Task: estimate the r2SCAN+SOC result for Pd₂Rh in I4/mmm.
Answer: orbital moments (spins along c, Rh) 0.099 μB, orbital moments (spins along c, Pd) 0.052 μB, orbital moments (spins along a, Rh) 0.104 μB and orbital moments (spins along a, Pd) 0.047 μB

Q: What does HSE06+SOC give for the InGaSb (In content 25%)/InAsSb (Sb content 68.75%) interface on In₀.₃₁₂₅Al₀.₆₈₇₅Sb(001) (remark: a layer has next to no gap)?
A: The electron barrier from the first layer into the second is -0.271 eV and the computed second layer's gap is -0.002 eV.

Task: estimate the r2SCAN+SOC result for MnN₂Sr₂ in C2/m.
Answer: orbital moments (spins along [−0.07 0 1], Mn) 0.008 μB

Task: estimate the r2SCAN+SOC result for Pd₉TaTi₂ in P4/mmm.
Answer: orbital moments (spins along a, Ti) 0.005 μB and orbital moments (spins along a, Ta) -0.044 μB

Q: What does HSE give for Cr₂HfLi₃S₆ in C2/m?
A: The computed band gap is 0.57 eV.

Q: What does r²SCAN give for an oxygen vacancy (V_O) in rhombohedral perovskite AlLaO₃?
A: The transition level above valence band (+2/+1) is 2.73 eV and the transition level above valence band (+1/0) is 3.17 eV.

Task: estimate the r2SCAN+SOC result for B₄CrTi₃ in Pmmm.
Answer: orbital moments (spins along b, Cr) -0.011 μB

Q: What does GW (G0W0 from r2SCAN) give for wurtzite-stannite Ag₂HgS₄Sn?
A: The computed band gap is 1.12 eV.
In the lab, it shows a band gap of 1.32 eV (wurtzite-stannite).

Task: estimate the r²SCAN result for Y2AuIn3 in Pmm2.
Answer: field gradient Vzz (Au) 31.7 ×10²¹ V/m², field gradient's asymmetry (Au) 0.17, quadrupole coupling size (Au) 419 MHz and highest NQR line (Au) 210 MHz

Task: estimate the r²SCAN result for AgCKO₃ in Ibca (at T = 300 K).
Answer: four phonon percent of heat carrying phonons scattering 18 and tunnelling percent of conductivity 15

Task: estimate the r²SCAN result for Pt4Cu3Al in I4/mmm.
Answer: width of hyperbolic range 0.00 eV

Q: What does r²SCAN give for Ge₂PdPt₂Sr in P3̄m1?
A: The daylight through a 10 nm film is 36 %.

Q: What does r2SCAN with HSE06 band edges give for sulfur substituting for oxygen (S_O) in Gd2S3-type O₃Y₂ (4c site (0.03, 0.25, 0.39), most favorable growth conditions for this defect) (remark: further charges may be stable)?
A: The formation energy with Fermi level at valence band top (charge +2) is 0.18 eV.

Q: What does r2SCAN+SOC give for Ba₂O₆RhZn in Fm3̄m?
A: The orbital moments (spins along c, Rh) is 0.013 μB and the orbital moments (spins along a, Rh) is 0.014 μB.

Task: estimate the r²SCAN result for GaMgNO in Pca2₁ (remark: signs depend on the cell's orientation).
Answer: second-harmonic coefficient (d31) -0.20 pm/V

Q: What does r²SCAN give for AlAuMg₂ in P6₃/mmc?
A: The field gradient Vzz (Au) is 8.50 ×10²¹ V/m² and the field gradient's asymmetry (Au) is 0.00.

Q: What does DD-RSH-CAM give for Sb on Zn's site in ZnSnSb2 in I-42d (remark: further charges may be stable)?
A: The transition level above valence band (+2/+1) is 0.09 eV, the transition level below conduction band (+2/+1) is 0.56 eV, the transition level above valence band (+1/0) is 0.65 eV and the transition level below conduction band (+1/0) is 0.00 eV.

Task: estimate the r²SCAN result for Rh3Pt3B2 in Cmcm.
Answer: field gradient's asymmetry (B) 0.07

Task: estimate the HSE06+SOC result for electrons in Sr3AlSb3 in Cmce.
Answer: highest power factor over relaxation time (300 K) 4.4 ×10¹⁰ W/(m K² s)

Q: What does r²SCAN give for GePtSr in I4₁md?
A: The field gradient Vzz (Pt) is -27.1 ×10²¹ V/m² and the field gradient's asymmetry (Pt) is 0.75.

Task: estimate the r²SCAN result for Co₂HfMg in Fm3̄m.
Answer: mean spins with what they induce (Co) 0.67 μB

Q: What does r2SCAN with HSE06 band edges give for a germanium interstitial (Geᵢ) in GeO₄Ti in P2₁/c (in the growth limit that most favours this defect) (remark: further charges may be stable)?
A: The formation energy with Fermi level in mid gap is -1.66 eV.

Task: estimate the r²SCAN result for Mo₂O₈Zr in C2/c.
Answer: electron polaron mass 3.8 m_e

Task: estimate the r2SCAN+rVV10 result for HgTe₃Zn₂ in Cc.
Answer: rms displacement along one axis at 0 K (Hg) 0.045 Å, rms displacement along one axis at 0 K (Zn) 0.051 Å and rms displacement along one axis at 0 K (Te) 0.040 Å